Simulation summary

alpha-GaAgO2 was studied in HSE06+BSE, where its reflectance at 589 nm equals 18.52 % and its refractive index at 589 nm equals 2.511.
Within OFR2, VPt2Al (space group Fm-3m) is found to have a reflectance at 589 nm of 46.04 %, a refractive index at 589 nm of 1.897, an extinction coefficient at 589 nm of 2.381, a refractive index at 193 nm of 1.602 and an extinction coefficient at 193 nm of 2.101.